| formula | space group | functional | magnetic moment [μB/atom] |
|---|---|---|---|
| Fe2OI4 | C2/m | r²SCAN+rVV10 | 0.00 |
| Cs2TlTaS4 | Cmc2_1 | r²SCAN | 0.00 |
| Mg8Zr2As3Se7 | R3m | LDA | 0.00 |
| Sc3Pt4Sn2 | P-62m | r²SCAN | 0.00 |